Simulation summary

## CuInRbN2 (P-4m2, no. 115)
LDA results
theoretical density: 5.199 g/cm^3
nearest-neighbor distance averaged over all atoms: 2.295 Å
unit cell dimension a: 3.870 Å
unit-cell parameter c: 6.226 Å
mean In-site bond distance (CN = 4): 2.133 Å

## Cu5Tl3O4 (Cm, no. 8)
PBEsol results
theoretical density: 8.199 g/cm^3
nearest-neighbor distance averaged over all atoms: 1.965 Å
unit cell dimension a: 6.275 Å
length of lattice vector b: 6.691 Å
unit-cell parameter c: 9.800 Å
angle β between the conventional lattice vectors a and c: 101.7 °

## Zr2Pb3Se7 (I4/mmm, no. 139)
PBEsol results
theoretical density: 6.822 g/cm^3
nearest-neighbor distance averaged over all atoms: 2.708 Å
unit cell dimension a: 5.186 Å
unit-cell parameter c: 24.56 Å
mean Se-site bond distance (CN = 2): 2.651 Å

## Ga8CuY2 (P4/mmm, no. 123)
r2SCAN results
theoretical density: 6.580 g/cm^3
nearest-neighbor distance averaged over all atoms: 2.756 Å
unit cell dimension a: 4.300 Å
unit-cell parameter c: 10.90 Å
mean Y-site bond distance (CN = 13): 3.032 Å

## Hg4MgS5 (I-4, no. 82)
r2SCAN results
theoretical density: 6.463 g/cm^3
nearest-neighbor distance averaged over all atoms: 2.507 Å
unit cell dimension a: 9.289 Å
unit-cell parameter c: 5.878 Å
mean Hg-site bond distance (CN = 4): 2.570 Å

## SnTaBa2O6 (P4/mmm, no. 123)
LDA results
theoretical density: 7.729 g/cm^3
nearest-neighbor distance averaged over all atoms: 2.172 Å
unit cell dimension a: 5.934 Å
unit-cell parameter c: 4.090 Å
mean Ba-site bond distance (CN = 12): 2.945 Å

## GaIn2AlO6 (R3, no. 146)
PBE results
theoretical density: 6.367 g/cm^3
nearest-neighbor distance averaged over all atoms: 1.974 Å
unit cell dimension a: 5.260 Å
unit-cell parameter c: 13.79 Å
mean Al-site bond distance (CN = 6): 1.965 Å

## Hg2SeTe (P3m1, no. 156)
PBEsol results
theoretical density: 7.967 g/cm^3
nearest-neighbor distance averaged over all atoms: 2.699 Å
unit cell dimension a: 4.470 Å
unit-cell parameter c: 7.321 Å
mean Hg-site bond distance (CN = 4): 2.742 Å

## PdNi4 (Immm, no. 71)
PBE results
theoretical density: 9.541 g/cm^3
nearest-neighbor distance averaged over all atoms: 2.473 Å
unit cell dimension a: 2.596 Å
length of lattice vector b: 3.530 Å
unit-cell parameter c: 12.96 Å
mean Ni-site bond distance (CN = 12): 2.551 Å

## rock salt rubidium bromide, biaxially strained by +1% in the (001) plane
PBEsol results
theoretical density: 3.362 g/cm^3
nearest-neighbor distance averaged over all atoms: 3.415 Å
shortest bond length from Rb to its first coordination sphere: 3.415 Å
maximum distance from Rb to its first-shell neighbors: 3.458 Å
relative change in the (001) interplanar spacing: -0.244 %
measured: unstrained RbBr (face-centred cubic, Fm-3m): density = 3.35 g/cm³

## AlSc2N3 (P-3m1, no. 164), P3m1 ordering, 33% unlike pairs
PBEsol results
theoretical density: 4.311 g/cm^3
nearest-neighbor distance averaged over all atoms: 2.153 Å
unit cell dimension a: 3.075 Å
unit-cell parameter c: 14.95 Å

## YAl3O6 (R3)
r2SCAN results
theoretical density: 4.606 g/cm^3
nearest-neighbor distance averaged over all atoms: 1.903 Å
unit cell dimension a: 5.019 Å
unit-cell parameter c: 13.18 Å
mean Y-site bond distance (CN = 6): 2.303 Å

## BiFeO3 (Pm-3m)
PBE results
theoretical density: 9.047 g/cm^3
nearest-neighbor distance averaged over all atoms: 2.089 Å
unit cell dimension a: 3.858 Å
closest interatomic contact involving bismuth: 2.728 Å
measured: BiFeO3 (rhombohedral R3c): density = 8.33 g/cm³ (powder, X-ray density, XRD Rietveld)

## Ag6MgCl8 (Fm-3m, no. 225), biaxially strained by +0.8% in the (110) plane
PBEsol results
theoretical density: 4.939 g/cm^3
nearest-neighbor distance averaged over all atoms: 2.620 Å
shortest bond length from Cl to its first coordination sphere: 2.519 Å
maximum distance from Cl to its first-shell neighbors: 2.765 Å
relative change in the (110) interplanar spacing: -1.170 %

## HfZr2Al2N5 (R-3m)
PBEsol results
theoretical density: 7.712 g/cm^3
nearest-neighbor distance averaged over all atoms: 2.134 Å
unit cell dimension a: 3.071 Å
unit-cell parameter c: 38.36 Å
mean Al-site bond distance (CN = 6): 2.094 Å

## ZrNbGeO6 (P3m1, no. 156)
PBE results
theoretical density: 5.790 g/cm^3
nearest-neighbor distance averaged over all atoms: 2.038 Å
unit cell dimension a: 3.558 Å
unit-cell parameter c: 9.228 Å
mean Ge-site bond distance (CN = 8): 2.364 Å